DFT results

- ScGa₂Al₃N₆ in Cm: PBE0 (remark: doubtful: it includes the strain energy of another functional's geometry) mixing enthalpy with respect to R3m GaAlN₂ and R3m ScAlN₂ 12.39 meV atom⁻¹